Simulation summary

formula  symmetry  system  functional  result  experiment
La2Ag4Al3Si  P-4m2  -  PET-OMat-S (machine-learned potential)  heat of formation -0.36 eV atom⁻¹  -
YSc3Sb3Te  Imma  -  DFT-r2SCAN  density of states N(E) averaged over approximately E_F ± 0.4 eV 0.352 states/eV per atom; relative energy E_rel (reference: Amm2 ordering) 14.09 meV/atom  -
RhPt4Ag3  P3m1  -  MACE-MPA-0 (machine-learned potential)  min. optical phonon freq. at Γ (imag. as negative) 17.41 cm-1  -
Zr3Fe2Cu  P4/mmm  -  optB88-vdW  density of states N(E) averaged over approximately E_F ± 0.2 eV 0.745 states/eV per atom  -
MgZrTe2  P63/mmc  -  DFT (LDA)  calculated lowest direct bandgap 0.472 eV  -
ZnTiN2 (zinc titanium nitride)  I-42d  -  DFT-PBEsol  c13 150.3 GPa; c33 228.7 GPa; c44 80.13 GPa; ν_VRH 0.349; longitudinal sound velocity v_l (polycrystalline) 7.080 km/s; polycrystalline shear wave velocity 3.411 km/s  -
LiSr2AuO4  P4/mmm  biaxially strained by +1% in the (001) plane  TASK  conduction-band effective mass 1.49 mₑ  -
Sn2CdS3  I4/mmm  -  r²SCAN+rVV10  heat of formation -0.58 eV atom⁻¹  -
CoSnCl6  R-3  -  DFT-r2SCAN  c44 28.09 GPa; maximum site-projected spin moment 2.619 Bohr magnetons; ν_VRH 0.222; longitudinal sound velocity v_l (polycrystalline) 4.226 km/s; polycrystalline shear wave velocity 2.525 km/s; Debye characteristic temperature from elastic data 293.5 K  -
Nb4CrB6  Cmmm  -  PET-OMat-S (machine-learned potential)  min. optical phonon freq. at Γ (imag. as negative) 130.8 cm-1  -
HfRu3C  Pm-3m  +1.6% biaxial strain in the (110) plane  SevenNet-l3i5 (machine-learned potential)  atomic volume 13.8 Å³/atom  -
τ-manganese aluminum  -  -  DFT-r2SCAN  heat of formation -0.32 eV atom⁻¹  MnAl (phase not stated): formation enthalpy -43.4 kJ/mol, or -0.225 eV/atom
Ti3NbC3  Cmcm  -  HISS  calculated electronic band gap 0.00 eV  -
GaAlPSb  Pmc21  -  DFT-PBEsol  min. optical phonon freq. at Γ (imag. as negative) 49.77 cm-1  -
CsAcTe2  P63/mmc  -  r²SCAN+rVV10  heat of formation -1.78 eV atom⁻¹  -
C24H28N2O4  C2/c  -  HSE06+D3(BJ)  conduction-band effective mass 1.71 mₑ  -